## the gas-phase reaction cyclo[CH2CH2CH2CH2CH2CH2CH2CH2] → cyclo[CH2CH2CH2CH2CH2CH2CHCH] + H2
RPBE//PBE0-D3(BJ) results
remark: not checked against measurements
reaction enthalpy ΔrH at T = 298 K: 93.6 kJ mol⁻¹

## gas-phase reaction SiCl3F → SiCl2F + Cl
PBE0-D3(BJ) results
reaction enthalpy ΔrH at T = 298 K: 456.5 kJ mol⁻¹
ΔS_reaction (T = 298 K, P = 1 bar): 151 J/(mol K)

## gas-phase reaction InCl2(NHMe) → InHCl2 + HN=CH2
ωB97M(2)//PBE0-D3(BJ) results
remark: not checked against measurements
reaction enthalpy ΔHr at T = 298 K: 109.1 kJ mol⁻¹

## gas-phase reaction Al(CH3)BrCl → Al(CH3)Cl + Br
r2SCAN-D4//PBE0-D3(BJ) results
remark: not checked against measurements
reaction enthalpy ΔrH at T = 298 K: 420.5 kJ mol⁻¹

## gas-phase reaction Mo(CH2CHCH2)4 → Mo(CH2CHCH2)2(CH2CHCH) + CH3CHCH2
rev-vdW-DF2//PBE0-D3(BJ) results
remark: not checked against measurements
reaction enthalpy ΔrH at T = 298 K: 144.3 kJ mol⁻¹

## gas-phase reaction Ru(C6H6)(tmm) → Ru(tmm) + C6H6, tmm: trimethylenemethane
r2SCAN+rVV10//PBE0-D3(BJ) results
remark: not checked against measurements
reaction enthalpy ΔrH at T = 298 K: 307.9 kJ mol⁻¹

## Al(CH3CH)(C2H5)2 + H2O abstraction channel of the gas-phase Al(C2H5)3 + OH reaction
ωB97M-V//ωB97X-D3(BJ) results
enthalpy change of the reaction at 298 K: -103.8 kJ mol⁻¹
Gibbs free energy change for the reaction at 100 °C and 1 bar: -109.6 kJ mol⁻¹
Gibbs free energy change for the reaction at 200 °C and 1 bar: -111.3 kJ mol⁻¹
Gibbs free energy change for the reaction at 300 °C and 1 bar: -113.0 kJ mol⁻¹
Gibbs free energy change for the reaction at 400 °C and 1 bar: -114.7 kJ mol⁻¹

## the gas-phase reaction Te(NEt2)2 + H2O → Te(NEt2)(OH) + HNEt2
PBE0-D3(BJ) results
remark: not checked against measurements
reaction enthalpy ΔHr at T = 298 K: 1.1 kJ mol⁻¹
entropy of reaction, ΔS_rxn (T = 298 K, P = 1 bar): 39 J/(mol K)